DFT results

Q: What does MACE-MPA-0 (machine-learned potential) give for Au₂PbGa₂ (P6₃/mmc)?
A: The incompressibility is 57 GPa.

Q: What does PET-OMat-S (machine-learned potential) give for Pd₂Ag (I4/mmm)?
A: The incompressibility is 135 GPa.

Q: What does MACE-MPA-0 (machine-learned potential) give for Li₃ClI₂ (Imm2)?
A: The incompressibility is 19 GPa.

Q: What does Stillinger-Weber (force field) give for CdHgZn₄Se₆ (P3m1)?
A: The incompressibility is 62 GPa.